Ba3La2O6 (space group P-3m1), (01-13) surface by r2SCAN => surface energy 0.52 J/m²
Sc5CuIn3 (11-20) surface (space group P6_3/mcm) by r²SCAN+rVV10 => surface energy 1.52 J/m²
SrLaIn (0001) surface (space group P6_3/mmc) by r2SCAN => surface energy 0.70 J/m²
ScTi3C4 (2 2 1) surface (space group Pm-3m) by r2SCAN => surface energy 2.15 J/m²
V6O11 (space group P-1), (010) surface by r²SCAN+rVV10 => surface energy 1.31 J/m²
LiBaSb (space group P63/mmc), (11-24) surface by r2SCAN => surface energy 0.60 J/m²
AgPd3S4 (1 0 1) surface (space group P4_2/m) by r2SCAN => surface energy 0.78 J/m²
Ge2Se3 (space group R-3m), (0001) surface by r²SCAN+rVV10 => surface energy 0.18 J/m²
Mn15Ni16Pd (1 1 0) surface (space group Fm-3m) by r2SCAN => surface energy 2.07 J/m²
Sm2MgSe4 (3 1 1) surface (space group Fd-3m) by r²SCAN+rVV10 => surface energy 0.76 J/m²
CdGaAlTe4 (1 0 2) surface (space group I-4) by r²SCAN+rVV10 => surface energy 0.53 J/m²
Co3Be5 (space group Im-3m), (100) surface, no spin by r2SCAN => surface energy 2.92 J/m²
perovskite YGaO3 (space group Pnma), (121) surface by r2SCAN => surface energy 1.44 J/m²
BaW2O6 (1 1 0) surface (space group Cmcm) by r2SCAN => surface energy 1.05 J/m²
AgCuHgSnTe4 (1 2 3) surface (space group I-4) by r2SCAN => surface energy 0.33 J/m²
Zr7Pt10 (space group Cmce), (310) surface by r2SCAN => surface energy 2.01 J/m²
ScSbTe3 (0001) surface (space group R3m) by r²SCAN+rVV10 => surface energy 0.25 J/m²
Y3Pd4Al7 (1 0 0) surface (space group C2/m) by r²SCAN+rVV10 => surface energy 1.60 J/m²
MgCd3Te4 (space group Amm2), (010) surface by r²SCAN+rVV10 => surface energy 0.47 J/m²
Ta3MnPt12 (1 1 1) surface (space group Im-3m) by r2SCAN => surface energy 1.72 J/m²
Fe5Ga3Ge2 (0 4 1) surface (space group Cmcm) by r2SCAN => surface energy 1.50 J/m²
Ag4SnSe5 (0 0 1) surface (space group P-1) by r²SCAN+rVV10 => surface energy 0.36 J/m²
GdCoGa2 (0 0 1) surface (space group Cmmm) by r2SCAN => surface energy 1.39 J/m²
Hf2TlC MAX phase (10-11) surface by r2SCAN => surface energy 1.99 J/m²
CdAl4P4Se (11-23) surface (space group R3m) by r²SCAN+rVV10 (remark: may be polar) => surface energy 1.09 J/m²
ordered Mg2In2.5Ga0.5 (1 2 2) surface (space group P-1) by r2SCAN => surface energy 0.49 J/m²
Mg2ZnS3 (0 1 0) surface (space group Cmc2_1) by r²SCAN+rVV10 => surface energy 0.68 J/m²
BaGa2B2O7 (space group Cmcm), (111) surface by r2SCAN => surface energy 1.06 J/m²
Nb4As3 (0 1 0) surface (space group Cmcm) by r2SCAN => surface energy 1.35 J/m²
PtTe7Se32 (-1 1 1) surface (space group P1) by r²SCAN+rVV10 (remark: perhaps lowered by a distortion) => surface energy 0.24 J/m²
DyMnOs (space group Imma), (001) surface by r2SCAN => surface energy 1.79 J/m²
ScZrSn (space group P63/mmc), (11-20) surface by r2SCAN => surface energy 1.25 J/m²